crystal & space group & case & functional & remark & γ$_{surf}$ [J/m²] \\
\hline
Ta$_{2}$NbC$_{3}$ & Cmcm, orthorhombic & (001) surface, 8.9 Å film & DFT (PBEsol) & - & 1.81 \\
CaYRh$_{4}$Sn$_{2}$ & P-6m2, hexagonal & (11-20) surface, 11.1 Å film & HSE12 & doubtful: it includes the strain energy of another functional's geometry & 1.34 \\
calcium dioxide (CaO$_{2}$) & Pna2$_{1}$, orthorhombic & (100) surface, 7.0 Å film & DFT (r2SCAN) & - & 1.24 \\
VRh & Cmmm, orthorhombic & (100) surface, 8.6 Å film & BEEF-vdW & doubtful: it includes the strain energy of another functional's geometry & 2.77 \\
Tl$_{3}$In$_{2}$I$_{5}$ & C2/m, monoclinic & (110) surface, 9.2 Å film & hybrid DFT (HSE06) & - & 0.11 \\
TaPt & P4/nmm, tetragonal & (110) surface, 7.1 Å film & r2SCAN+D3(BJ) & - & 2.61 \\
hafnium germanate (HfGeO$_{4}$) & P-42$_{1}$m, tetragonal & (100) surface, 9.2 Å film & DFT (r2SCAN) & - & 1.17 \\
Mg$_{5}$LaAg$_{4}$ & P4/mmm, tetragonal & (101) surface, 9.7 Å film & hybrid DFT (HSE06) & doubtful: it includes the strain energy of another functional's geometry & 0.92 \\
ScHfRhCo & F-43m, cubic & (110) surface, 6.7 Å film & DFT (r2SCAN) & - & 1.92 \\
Ca$_{3}$Ag$_{3}$AsSb$_{2}$ & P-62m, hexagonal & (10-10) surface, 19.0 Å film & DFT (PBEsol) & - & 0.89 \\
uranium oxide selenide (UOSe) & P4/nmm, tetragonal & (100) surface, 7.6 Å film & PET-OMat-S (machine-learned potential) & - & 0.74 \\
Zr$_{2}$TaC$_{2}$N & P3m1, trigonal & (11-20) surface, 4.8 Å film & MS-PBEl & doubtful: it includes the strain energy of another functional's geometry & 3.05 \\